AgScSSe (R3m, no. 160)
functional: vdW-DF-cx
electron effective mass: 0.72 m_e

Hg₂Mg₂TeSe₃ (Fmm2, no. 42)
functional: mBJ
electron effective mass: 0.17 m_e

SrO2 (Immm)
functional: AFQMC
cohesive energy: 4.486 eV/atom

Ag₂YLa (Amm2, no. 38)
functional: PBEsol
density of states within about 0.2 eV of the Fermi level: 1.007 states/eV per atom
mean Fermi velocity: 2.582 10⁵ m/s
shear modulus (Hill average): 9.80 GPa
Young's modulus (Hill average): 27.89 GPa
Drude plasma energy (mean over directions): 3.172 eV
resistivity times mean free path, ρλ (mean over directions): 16.58 10⁻¹⁶ Ω m²

Au₂VNb (P4/mmm, no. 123), ε_biax = +0.75% in the (110) plane
functional: r²SCAN
remark: without LO-TO splitting
highest zone-center phonon: 199 cm-1

ordered ZnS₀.₂₅Se₀.₇₅ (P3m1, no. 156)
functional: r²SCAN
remark: without LO-TO splitting
highest zone-center phonon: 316 cm-1

CuSr₂O₃ (Immm, no. 71), ε_biax = +2% in the (010) plane
functional: rMS-RPBEl
density of states within about 0.2 eV of the Fermi level: 0.125 states/eV per atom
energy relative to the unstrained cell: 5.984 meV/atom
mean in-plane stress, positive in tension: 3.358 GPa

Ta2WVP4 (P-6m2)
functional: SevenNet-l3i5 (machine-learned potential)
volume: 15.2 Å³/atom